DFT results

According to HSE06, the Al–Hf complex (Al_Zr–Hf_Zr) in monoclinic zirconia (P2_1/c) (charge 0, spin 1/2, about C1 symmetry, nucleus: Zr with 7 O at 2.05 to 2.32 Å, 2.32 Å from the atom with the most spin) (remark: a lower, rearranged state exists) has a CQ(⁹¹Zr) of -38.5 MHz, a η_EFG of 0.46, a local spin population from Voronoi analysis of -0.011 electrons, a site-projected net spin of s character (PAW sphere) of -0.002 electrons, a p-orbital spin population in the atom's PAW sphere of -0.001 electrons and a d-orbital spin population in the atom's PAW sphere of -0.008 electrons.
According to r2SCAN on HSE06 geometries, Hf on Al's site next to Zr on Al's site in wurtzite AlN (P63mc) (charge +1, spin 1/2, about C1 symmetry, nucleus: Zr with 4 N at 2.04 to 2.10 Å, part of the defect and with the most spin) (remark: not checked against measurements) has a CQ(⁹¹Zr) of 37.6 MHz.
According to HSE06, the Al–Sc complex (Al_Zr–Sc_Hf) in ordered Hf0.5Zr0.5O2 (Pc) (polar orthorhombic phase, Hf and Zr in alternate (001) planes, charge -1, spin 1/2, about C1 symmetry, nucleus: Zr with 7 O at 2.01 to 2.41 Å, 2.41 Å from the atom with the most spin) (remark: this charge is never the stable one) has a CQ(⁹¹Zr) of -35.9 MHz, a η_EFG of 0.73, a local spin population from Voronoi analysis of -0.010 electrons, a site-projected net spin of s character (PAW sphere) of -0.002 electrons and a d-orbital spin population in the atom's PAW sphere of -0.007 electrons.
According to HSE06, the In–Zr complex (In_Hf–Zr_Hf) in monoclinic hafnium oxide (P2_1/c) (charge 0, spin 1/2, about C1 symmetry, nucleus: Zr with 7 O at 2.02 to 2.27 Å, part of the defect, 3.87 Å from the atom with the most spin) has a CQ(⁹¹Zr) of -27.6 MHz, a η_EFG of 0.32 and a local spin population from Voronoi analysis of -0.001 electrons.
According to HSE06, an oxygen–silicon divacancy (V_O–V_Si) in zircon-type ZrSiO4 (charge -1, spin 1/2, about C1 symmetry, nucleus: Zr with 8 O at 1.92 to 2.38 Å, 4.51 Å from the atom with the most spin) (remark: this charge is never the stable one; the sign means little, as η is near 1) has a CQ(⁹¹Zr) of 43.4 MHz and a η_EFG of 0.91.
According to r2SCAN on HSE06 geometries, the Ca–Zr complex (Ca_Al–Zr_Al) in corundum (alumina) (charge +2, spin 1, about C1 symmetry, nucleus: Zr with 6 O at 2.00 to 2.10 Å, part of the defect, 5.35 Å from the atom with the most spin) has a CQ(⁹¹Zr) of -27.8 MHz and a local spin population from Voronoi analysis of -0.001 electrons.